1. CaCu2As2 in I4/mmm, No. 139: r2SCAN, from the optical spectrum plasma energy of the free electrons 4.00 eV
2. Ba3N in P63/mcm: r2SCAN+D3, from the optical spectrum plasma energy of the free electrons 2.59 eV
3. Sc2Zr2Pt3Cu in Pn-3m, No. 224: r2SCAN, from the optical spectrum plasma energy of the free electrons 4.84 eV
4. LiCuSb in P6_3mc, No. 186: r2SCAN, from the optical spectrum plasma energy of the free electrons 5.89 eV